crystal, functional, remark, "standard deviation over samples of the transition level (+1/-1, between each charge's most stable site, counting only the hydride at -1) [eV]"
"H_i defect in amorphous In-Si oxide, cation ratio In:Si = 5:1", r²SCAN, a learned potential made the glass; not checked against measurements; the RPA puts such levels lower in energy, 0.14